{"compound": "Al12Pt6Sr", "space_group": "R-3m, no. 166", "method": "r2SCAN meta-GGA", "unscreened plasma energy of free electrons [eV]": 1.69, "least unscreened plasma energy over polarisations [eV]": 1.57, "lowest plasmon [eV]": 17.10, "sunlight absorbed by an opaque piece [%]": 45, "daylight through a 10 nm film [%]": 18, "width of hyperbolic range [eV]": 0.00}
{"compound": "BiAu10Sr", "space_group": "Pmmm, no. 47", "method": "r2SCAN meta-GGA", "unscreened plasma energy of free electrons [eV]": 4.24, "least unscreened plasma energy over polarisations [eV]": 3.63, "plasmonic quality −ε1/ε2 at 633 nm": 0.59, "sunlight absorbed by an opaque piece [%]": 36, "daylight through a 10 nm film [%]": 33, "width of hyperbolic range [eV]": 0.00}